Computed values

B-Ta<sub>2</sub>O<sub>5</sub>, interstitial Cr atom (Cr<sub>i</sub>) | DFT-r2SCAN (remark: a lower state may be missing) | unpaired electrons (charge 0): 0.0 | local moment on the Cr atom (charge +5, in its PAW sphere): 1.11 μB | local moment on the Cr atom (charge +4, in its PAW sphere): 1.86 μB | local moment on the Cr atom (charge +3, in its PAW sphere): 2.56 μB | local moment on the Cr atom (charge +2, in its PAW sphere): 2.14 μB | local moment on the Cr atom (charge +1, in its PAW sphere): 1.60 μB
HfZrO<sub>4</sub> (P-1, no. 2), W incorporated on the Hf sublattice (W<sub>Hf</sub>), alloy with ordered site occupancies | DFT-r2SCAN (remark: the spin is unsure) | unpaired electrons (charge +2): 0.0 | unpaired electrons (charge +1): 1 | unpaired electrons (charge 0): 2 | unpaired electrons (charge -1): 1 | unpaired electrons (charge -2): 0.0 | local moment on the W atom (charge +1, in its PAW sphere): 0.83 μB
rhombohedral Bi2Te3 (R-3m), C on Te's site, on the 6c site with 3 Bi + 2 Te neighbours at a mean 3.36 Å | r2SCAN+rVV10 | unpaired electrons (charge -1): 1 | unpaired electrons (charge -2): 0.0
AlSb (F-43m, no. 216), interstitial Cu atom (Cu<sub>i</sub>) | r2SCAN+rVV10 (remark: a lower state may be missing; the guest may have taken a host atom's site) | unpaired electrons (charge -1): 0.0
WO3 (P21/c), Si on W's site | DFT-r2SCAN | unpaired electrons (charge +1): 1 | unpaired electrons (charge 0): 0.0 | unpaired electrons (charge -2): 0.0
ZnTe (F-43m, no. 216), interstitial Ni atom (Ni<sub>i</sub>) | r2SCAN+rVV10 (remark: a lower state may be missing) | unpaired electrons (charge +1): 1 | unpaired electrons (charge 0): 0.0 | local moment on the Ni atom (charge +1, in its PAW sphere): 0.71 μB
rhombohedral GeTe, interstitial Ti atom (Ti<sub>i</sub>) | r2SCAN+rVV10 (remark: the spin is unsure; a lower state may be missing) | unpaired electrons (charge +4): 0.0 | unpaired electrons (charge +3): 1 | local moment on the Ti atom (charge +3, in its PAW sphere): 0.65 μB
B-Nb2O5 (C2/c), Ru on Nb's site | DFT-r2SCAN (remark: the spin is unsure) | unpaired electrons (charge -3): 0.0 | local moment on the Ru atom (charge +2, in its PAW sphere): 0.55 μB | local moment on the Ru atom (charge +1, in its PAW sphere): 1.22 μB | local moment on the Ru atom (charge 0, in its PAW sphere): 1.88 μB | local moment on the Ru atom (charge -1, in its PAW sphere): 1.38 μB | local moment on the Ru atom (charge -2, in its PAW sphere): 0.82 μB
4H-SiC, Ag incorporated on the C sublattice (Ag<sub>C</sub>), substitutional site 2b, coordination number 4 with Si ligands, mean bond length at the site 1.88 Å | DFT-r2SCAN (remark: a lower state may be missing; the spin is unsure) | unpaired electrons (charge 0): 1
B1 MgO, Sb incorporated on the Mg sublattice (Sb<sub>Mg</sub>) | DFT-r2SCAN | unpaired electrons (charge +3): 0.0 | unpaired electrons (charge +1): 0.0 | unpaired electrons (charge 0): 1 | unpaired electrons (charge -1): 0.0 | local moment on the Sb atom (charge 0, in its PAW sphere): 0.26 μB
rutile SnO2 (P42/mnm), B on Sn's site | DFT-r2SCAN | unpaired electrons (charge +3): 0.0 | unpaired electrons (charge +2): 1 | unpaired electrons (charge 0): 1 | unpaired electrons (charge -1): 0.0 | local moment on the B atom (charge +2, in its PAW sphere): -0.01 μB
corundum-type Ga<sub>2</sub>O<sub>3</sub>, B incorporated on the Ga sublattice (B<sub>Ga</sub>) | DFT-r2SCAN | unpaired electrons (charge +4): 0.0 | unpaired electrons (charge +3): 1 | unpaired electrons (charge +2): 0.0 | unpaired electrons (charge +1): 1 | unpaired electrons (charge 0): 0.0
ferroelectric orthorhombic ZrO<sub>2</sub>, interstitial Pt atom (Pt<sub>i</sub>) | DFT-r2SCAN (remark: the spin is unsure; a lower state may be missing) | unpaired electrons (charge +5): 1 | unpaired electrons (charge +4): 0.0 | unpaired electrons (charge +2): 0.0 | unpaired electrons (charge 0): 0.0 | unpaired electrons (charge -4): 0.0
Ta3N5 (Cmcm), interstitial Ru | DFT-r2SCAN (remark: the spin is unsure; a lower state may be missing) | unpaired electrons (charge +6): 0.0 | unpaired electrons (charge +5): 1 | unpaired electrons (charge +4): 0.0 | unpaired electrons (charge +2): 0.0 | unpaired electrons (charge +1): 1 | unpaired electrons (charge 0): 0.0
rhombohedral YOF (R-3m), Si on F's site | DFT-r2SCAN | unpaired electrons (charge +5): 0.0 | unpaired electrons (charge +3): 0.0 | unpaired electrons (charge +1): 0.0 | unpaired electrons (charge 0): 1 | unpaired electrons (charge -1): 0.0 | unpaired electrons (charge -2): 1
rhombohedral BaTiO3 (R3m), Hf on Ba's site | DFT-r2SCAN (remark: the spin is unsure) | unpaired electrons (charge +2): 0.0 | unpaired electrons (charge +1): 1